* ScBi2FeO6 (space group R3): SevenNet-l3i5 (machine-learned potential) elastic constant C44 43.64 GPa, Poisson's ratio (Hill average) 0.308, longitudinal speed of sound in a polycrystal 4.657 km/s, transverse speed of sound in a polycrystal 2.454 km/s, elastic Debye temperature 343.4 K
* CdPbSeTe (space group R3m): MACE-MPA-0 (machine-learned potential) elastic constant C44 15.56 GPa, Poisson's ratio (Hill average) 0.326, longitudinal speed of sound in a polycrystal 2.785 km/s, transverse speed of sound in a polycrystal 1.417 km/s, elastic Debye temperature 153.2 K